Computed values

| Compound | Symmetry | Theory | Mean atomic volume [Å^3/atom] |
|---|---|---|---|
| CsMo6O16F5 | C2 | HSE06+D3 | 15.3 |
| cubic Ti6NiPd | F4132, #210 | r2SCAN | 15.5 |
| Zr12Ge2N4PoTe | Pmm2 | r2SCAN | 17.8 |
| AgScHfSe2S2 | P4122 | HSE06 | 23.5 |
| spinel MgSc2Se4 | Fd-3m, #227 | r2SCAN | 24.9 |
| hexagonal ZrNbCAs | P-6m2, #187 | r2SCAN | 15.3 |
| tetragonal Ag5Ga6O12 | I-4, #82 | r2SCAN | 13.8 |
| orthorhombic Co3Si | Pmmm, #47 | r2SCAN | 10.7 |
| orthorhombic Al2SbAs | Pmc21, #26 | r²SCAN+rVV10 | 25.8 |
| RbBa2Pt8 | Cm | r2SCAN | 24.9 |
| orthorhombic Mg2ZnO3 | Immm, #71 | r²SCAN+rVV10 | 9.3 |
| CsSc3Zr4N8 | R-3m | r²SCAN+rVV10 | 13.0 |
| Pd2AuAs6 | Pca21 | r2SCAN | 18.9 |
| tetragonal ZrAl | P4/mmm, #123 | r2SCAN | 19.2 |
| monoclinic Co2RhPt | P2/m, #10 | r2SCAN | 13.0 |
| LaC6 | P63/mmc | r²SCAN+rVV10 | 11.1 |
| rhombohedral MnIn30HfO48 | R-3, #148 | r2SCAN | 13.1 |
| hexagonal Li4YbZn | P-6m2, #187 | r2SCAN | 20.1 |
| Ta7BS2 | I4/mmm | r²SCAN+rVV10 | 16.6 |
| rhombohedral HfTaN3 | R3c, #161 | r2SCAN | 12.0 |
| FeIr2Zn | P-6m2 | r2SCAN | 13.6 |
| MnTa3O6 | C2/m | r2SCAN | 11.7 |
| monoclinic NaTiS4 | C2/c, #15 | r2SCAN | 24.4 |
| trigonal CsIr3O6 | P-31m, #162 | r2SCAN | 17.9 |